| Compound | Symmetry | Theory | Result |
|---|---|---|---|
| monoclinic LaYAl2O6 | P2_1/m | r²SCAN | crystallographic density D_x 5.93 g/cm3; decomposition energy (negative if stable) 28 meV/atom; cohesive energy per atom 6.83 eV per atom |
| chalcopyrite CuBSe2 | - | r²SCAN | crystallographic density D_x 5.71 g/cm3; decomposition energy (negative if stable) 42 meV/atom; cohesive energy per atom 3.97 eV per atom |
| tetragonal Zr3Pb2H4 | I4/mmm | r²SCAN | crystallographic density D_x 8.93 g/cm3; decomposition energy (negative if stable) 92 meV/atom; cohesive energy per atom 3.97 eV per atom; total density of states (TDOS) at E_F 0.42 per eV per atom |
| orthorhombic Ra3SiO | Pnma | r2SCAN+rVV10 | crystallographic density D_x 7.16 g/cm3; decomposition energy (negative if stable) 19 meV/atom; cohesive energy per atom 3.79 eV per atom |
| monoclinic Ba16Mn16O41 | C2/m | r2SCAN+U | crystallographic density D_x 6.09 g/cm3; decomposition energy (negative if stable) 34 meV/atom; total density of states (TDOS) at E_F 0.09 per eV per atom |
| trigonal Na2LaPt2 | P-3m1 | r2SCAN+rVV10 | crystallographic density D_x 7.79 g/cm3; decomposition energy (negative if stable) 200 meV/atom; cohesive energy per atom 4.24 eV per atom; total density of states (TDOS) at E_F 0.68 per eV per atom |
| orthorhombic SrPt | Cmcm | r2SCAN+rVV10 | crystallographic density D_x 9.06 g/cm3; decomposition energy (negative if stable) 24 meV/atom; cohesive energy per atom 4.86 eV per atom; total density of states (TDOS) at E_F 0.14 per eV per atom |
| tetragonal Pt3PbB | P4mm | r²SCAN | crystallographic density D_x 16.35 g/cm3; decomposition energy (negative if stable) 101 meV/atom; cohesive energy per atom 5.38 eV per atom; total density of states (TDOS) at E_F 0.39 per eV per atom |
| cubic AlSi3C4 | P-43m | r²SCAN | crystallographic density D_x 3.07 g/cm3; cohesive energy per atom 6.08 eV per atom; total density of states (TDOS) at E_F 0.51 per eV per atom |
| rhombohedral Li2TiMoO6 | R3 | r2SCAN+rVV10 | crystallographic density D_x 4.26 g/cm3; decomposition energy (negative if stable) 31 meV/atom; cohesive energy per atom 5.74 eV per atom |
| Ba2ThP2 | P-3m1 | r2SCAN+rVV10 | crystallographic density D_x 5.14 g/cm3; cohesive energy per atom 4.88 eV per atom; total density of states (TDOS) at E_F 0.531 per eV per atom |
| Mo2CuAl5H | Pmm2 | r²SCAN | crystallographic density D_x 5.49 g/cm3; cohesive energy per atom 4.15 eV per atom; total density of states (TDOS) at E_F 0.323 per eV per atom |